[r2SCAN] (0 0 1) BF4In surface (Pnma): ionization potential = 7.0 eV
[r2SCAN] (0 1 0) O5Si2Sn surface (Pnna): ionization potential = 5.1 eV
[r2SCAN] (2 0 -1) O7P2V surface (C2/c): ionization potential = 7.5 eV
[r2SCAN] (0 1 0) Al2Se3 surface (Cc): ionization potential = 5.9 eV
[r2SCAN+rVV10] (1 0 0) Al2Te4Zn surface (I-4): ionization potential = 5.5 eV
[r2SCAN] RbLaSiO4 (Pnma), (101) surface: ionization potential = 4.7 eV
[r2SCAN+rVV10] (0 1 0) CO3Ra surface (Pbcm): ionization potential = 5.2 eV
[r2SCAN] (1 0 0) Al2Ca4GaO10Sc surface (P2_1/c): ionization potential = 6.0 eV
[r2SCAN] (1 0 0) Al2Ga2MgO7 surface (P2_1/m): ionization potential = 7.4 eV
[r2SCAN] (1 0 -1) Al3LaO6 surface (C2/c): ionization potential = 6.9 eV
[PBEsol] Bi6Cu5O12 (P-1), (001) surface: ionization potential = 4.3 eV
[r2SCAN+U] wurtzite MnO (P63mc), (10-10) surface: ionization potential = 4.1 eV